DFT results

Fe2Ni5Ga (Fmmm)
functional: DFT-r2SCAN
highest magnetic moment on any atom: 3.03 Bohr magnetons
spontaneous magnetization: 1.09 T
magnitude of the spin polarization at the Fermi level: 46 %
ferromagnetic stabilization energy relative to the lowest competing magnetic order: 21 meV per magnetic atom

ordered Mg0.8Zn0.2O (I4/m)
functional: DFT-r2SCAN
ΔEf: -2.71 eV per atom

BaCu2O2 (I41/amd), (100) slab
functional: r²SCAN+U
ionization energy: 3.81 eV

Sr3V2O8 (strontium orthovanadate) (R-3m)
functional: r²SCANh, of the electrons alone, at long wavelengths
birefringence Δn: 0.014
refractive index (RI): 1.865